Calculated properties

compound & symmetry & functional & remark & result \\
\hline
Co$_6$ZrSc$_5$ & Cmmm & r²SCAN & - & volume 15.6 Å³ per atom \\
Nb$_{10}$Ge$_6$N & P$\bar{3}$1m & r²SCAN & - & reflectance (450 nm) 48 %; reflectance (550 nm) 54 %; reflectance (633 nm) 59 %; reflectance (650 nm) 59 % \\
OsAlBaO$_6$ & P312 & r2SCAN shifted to the HSE06 gap & - & calculated onset above band gap 0.09 eV; onset of direct absorption at 10 per μm 2.39 eV; direct absorption at 589 nm 8.4 per μm; efficiency of an ideal solar cell 0.5 μm thick by direct absorption 19.8 % \\
La3Mg3Ru2 & C2/m & r²SCAN & metallic, and in good metals electrons carry most of the heat & bulk over shear modulus 2.17; longitudinal sound speed 3.61 km/s; transverse sound speed 1.93 km/s; mean sound speed 2.16 km/s; Debye temperature 217 K; minimum lattice thermal conductivity 0.48 W/(m K) \\